Computed values

Calculations on an O atom (bonded to 2 In and 1 Ga; 2.93 Å from the defect) at interstitial H (charge +1; as a hydroxyl; nearest metals In at 2.5 Å, In at 2.6 Å, In at 2.7 Å, Zn at 2.9 Å and Ga at 3.2 Å) in InGaZnO₄ (amorphous, low density, 4.75 g/cm³) with DFT-r2SCAN (remark: such values missed their lab check; a learned potential made the glass) yield a quadrupole coupling C_Q of ¹⁷O of 5.24 MHz and a field-gradient asymmetry η of 0.38.